DFT results

Calculations on Pb3SnO (space group Pm-3m) with PBEsol yield a formation energy from the elements of -0.33 eV atom⁻¹. Calculations on LaLuGa2S6 (space group P4/mmm) with SevenNet-l3i5 (machine-learned potential) yield a formation energy from the elements of -0.86 eV atom⁻¹. Calculations on Ti5SiN8 (space group I-4) with PBE yield a formation energy from the elements of -1.19 eV atom⁻¹. Calculations on Cu2P2S7 (space group C2/m) with PBEsol yield a formation energy from the elements of -0.01 eV atom⁻¹. Calculations on Ti2P4S (space group P-6m2) with PET-OMAD-S (machine-learned potential) yield a formation energy from the elements of -0.16 eV atom⁻¹. With PET-MAD-S 1.6 (machine-learned potential), we obtain for cubic PdSe2 (remark: doubtful: it includes the strain energy of another functional's geometry) a formation energy from the elements of -0.28 eV atom⁻¹. With SevenNet-0 (machine-learned potential), we obtain for RbAgO (space group I4/mmm) a formation energy from the elements of -0.80 eV atom⁻¹. Calculations on LiBeBi (space group P4/nmm) with WC yield a formation energy from the elements of -0.04 eV atom⁻¹. With PBEsol, we obtain for SrCaHf2O6 (space group P4/mmm) a formation energy from the elements of -3.37 eV atom⁻¹. Calculations on Tm2Pt7Ni2Ge3 (space group C2/c) with PBE yield a formation energy from the elements of -0.71 eV atom⁻¹. With AM05, we obtain for TiAl (space group R-3m) a formation energy from the elements of -0.19 eV atom⁻¹. In the lab, TiAl (L10 (γ), P4/mmm) shows a formation enthalpy of -75.3 kJ/mol (298 K). Calculations on TaWSSe3 (space group P3m1) with vdW-DF-cx (remark: doubtful: it includes the strain energy of another functional's geometry) yield a formation energy from the elements of -0.82 eV atom⁻¹. Calculations on FeIrNi2 (space group Fm-3m) with r2SCAN (remark: doubtful: it includes the strain energy of another functional's geometry) yield a formation energy from the elements of 0.42 eV atom⁻¹. With MACE-MPA-0 (machine-learned potential), we obtain for GdZnPO (space group R-3m) a formation energy from the elements of -1.94 eV atom⁻¹. Calculations on BaLaFe4O7 (space group P6_3mc) with PBE+U yield a formation energy from the elements of -2.21 eV atom⁻¹. Calculations on KZn2 (space group Fd-3m) with TPSS yield a formation energy from the elements of 0.22 eV atom⁻¹. Calculations on CsBa2Br5 (space group I4/mcm) with r2SCAN (remark: doubtful: it includes the strain energy of another functional's geometry) yield a formation energy from the elements of -2.50 eV atom⁻¹. Calculations on Ta3NiC4 (space group Immm) with PBEsol yield a formation energy from the elements of -0.19 eV atom⁻¹. Calculations on CrFe2Si (space group Fm-3m) with PBEsol yield a formation energy from the elements of -0.34 eV atom⁻¹. With r2SCAN, we obtain for NbCu5 (space group R-3c) a formation energy from the elements of 0.17 eV atom⁻¹. With PBEsol, we obtain for MoSiC2 (space group P3m1) a formation energy from the elements of 0.27 eV atom⁻¹. Calculations on CdGa2As2 (space group Cmmm) with PBE+D3(BJ) yield a formation energy from the elements of 0.10 eV atom⁻¹. With PBE, we obtain for TaVSi4 (space group P2) a formation energy from the elements of -0.46 eV atom⁻¹. With rSCAN, we obtain for Ge3N4 (space group I-43d) (remark: doubtful: it includes the strain energy of another functional's geometry) a formation energy from the elements of -0.12 eV atom⁻¹. Experiment gives Ge3N4 (phase not stated) a formation enthalpy of -65.3 kJ/mol (298 K).